{"formula": "amorphous Al0.9In0.1O1.5 on 4H-SiC", "xc": "r2SCAN meta-GGA", "remark": "a learned potential made the glass", "mass density of the insulator [g/cm^3]": 3.33, "ion-clamped dielectric constant of the insulator": 2.79}
{"formula": "film of a-AlBN2 on GaN", "xc": "r2SCAN meta-GGA", "remark": "a learned potential made the glass", "mass density of the insulator [g/cm^3]": 2.50, "ion-clamped dielectric constant of the insulator": 3.81}
{"formula": "film of a-Zr0.6Si0.4O2 on GaN", "xc": "r2SCAN meta-GGA", "remark": "a learned potential made the glass", "mass density of the insulator [g/cm^3]": 3.83, "ion-clamped dielectric constant of the insulator": 3.32}